First-principles data

r2SCAN gives a neutral Hf vacancy in HfTiMoNi [F-43m] (32-atom cell) an average DOS within approximately ±0.4 eV of the Fermi level of 0.746 states/eV per atom.